| Crystal | Symmetry | System | Method | Cohesive energy E_coh [eV atom⁻¹] | measured |
|---|---|---|---|---|---|
| dimolybdenum carbide (Mo2C) | Pbcn | structure from r2SCAN relaxation | RPA | 6.74 | Mo2C (β, hexagonal, P63/mmc): cohesive energy = 7.18 eV per atom (atomization energy from thermochemical data at 298 K) |
| Na2In2GeS6 | Cc | - | r2SCAN | 3.51 | - |
| hexagonal perovskite Ba5Nb4O15 | - | - | r2SCAN | 6.48 | - |
| InNbO4 | P2/c | - | r2SCAN | 5.88 | - |
| 2H-SnS2 | P-3m1 | on the r2SCAN+rVV10 structure | diffusion Monte Carlo | 3.62 | cohesive energy = 3.49 eV per atom (heats of formation) |
| L21 Ru2MnSi | - | - | r2SCAN | 5.68 | - |
| gadolinium aluminate perovskite | Pnma | - | r2SCAN+rVV10 | 6.97 | - |
| LuCd4O(BO3)3 | Cm | - | r2SCAN | 5.33 | - |
| orthorhombic GeS | Pnma | - | r2SCAN+rVV10 | 3.85 | cohesive energy = 715 kJ/mol (heats of formation) |
| hexagonal Laves phase zirconium dialuminide | - | - | r2SCAN+rVV10 | 5.10 | - |
| rock salt silver(I) chloride | - | structure from r2SCAN relaxation | AFQMC | 2.79 | cohesive energy = 127 kcal/mol (six-coordinate structure) |
| Ba2HgS5 | Pnma | - | r2SCAN | 3.78 | - |
| ScSI | Pmmn | - | r2SCAN | 4.62 | - |
| zinc-blende InSb | F-43m | on the r2SCAN+rVV10 structure | RPA | 2.77 | cohesive energy = 523 kJ/mol |
| ZrGeO4 | I41/a | - | r2SCAN | 6.29 | - |
| lithium hexafluorozirconate (Li2ZrF6) | P-31m | - | r2SCAN+rVV10 | 5.34 | - |
| rubidium carbonate (Rb2CO3) | P21/c | - | r2SCAN | 4.81 | - |
| gallium(III) bromide (GaBr3) | P21/c | r2SCAN+rVV10 optimized structure | diffusion Monte Carlo | 2.84 | GaBr3 (phase not stated): cohesive energy = 2.64 eV per atom (heats of formation) |
| cadmium chromium sulfide thiospinel | - | - | r2SCAN | 3.84 | - |
| CrB-type yttrium monosilicide | - | structure from r2SCAN relaxation | RPA | 5.26 | - |
| lithium nitrate (LiNO3) | R-3c | structure from r2SCAN relaxation | diffusion Monte Carlo | 3.82 | - |
| D023 hafnium trialuminide | - | structure from r2SCAN relaxation | RPA | 4.41 | - |
| Yb | Fm-3m | - | r2SCAN+rVV10 | 2.24 | Yb (fcc, Fm-3m): cohesive energy = 1.6 eV per atom |
| lithium metasilicate (Li2SiO3) | Cmc21 | - | r2SCAN | 5.46 | - |
| high-temperature Ru2Ge3 | - | - | r2SCAN | 5.17 | - |
| rhombohedral CsGeBr3 | R3m | - | r2SCAN+rVV10 | 3.10 | - |
| beta-yttrium trifluoride | - | structure from r2SCAN relaxation | diffusion Monte Carlo | 6.30 | cohesive energy = 6.14 eV per atom (heats of formation) |
| L21 Ru2VGe | - | - | r2SCAN | 5.71 | - |
| FeTe2O5Br | P21/c | - | r2SCAN+rVV10 | 4.04 | - |
| EuCd2P2 | P-3m1 | - | r2SCAN | 2.98 | - |
| ZrIrSn | P-62c | structure from r2SCAN relaxation | RPA | 6.35 | - |
| hawleyite (cadmium sulphide) | - | - | r2SCAN+rVV10 | 2.99 | CdS (P63mc): cohesive energy = 538 kJ/mol (heats of formation) |